Computed values

wurtzite Al0.75Sc0.25N with Y on 8.33% of the cation sites, stress-free, one quasi-random Al32Sc12Y4N48 cell, lowest unconstrained path found for polarization reversal in 48 formula units | LDA (remark: not checked against measurements) | ferroelectric switching barrier: 62.0 meV per formula unit